Calculated properties

According to DFT-PBEsol, Al₃BN₄ [P-43m, cubic] has a density of 3.319 g/cm3, an average nearest-neighbor distance ⟨d_NN⟩ of 1.736 Å, a length of lattice vector a of 4.197 Å, a mean interatomic distance between boron and its 4 nearest neighbouring atoms of 1.649 Å and a mean interatomic distance between aluminum and its 4 nearest neighbouring atoms of 1.880 Å. According to PET-OMAD-S (machine-learned potential), half-Heusler NbRuSb has a Hill shear modulus of 61.14 GPa, an isotropic Young's modulus in the Voigt–Reuss–Hill (VRH) scheme of 163.5 GPa, a C11 of 251.4 GPa, a C12 of 125.1 GPa, a C44 of 59.85 GPa and a VRH Poisson's ratio of 0.337. According to PET-OMAD-S (machine-learned potential), Ca2SeO [P4/mmm] has a volume of 20 Å3/atom. When Ni2Si (Pnma) is measured, the formation enthalpy is -33.6 kcal/mol, or -0.486 eV/atom (298 K). According to DFT (r2SCAN), Ni₂Si (dinickel silicide) [I4/mmm, tetragonal] (remark: doubtful: it includes the strain energy of another functional's geometry) has a formation enthalpy of -0.4 eV per atom.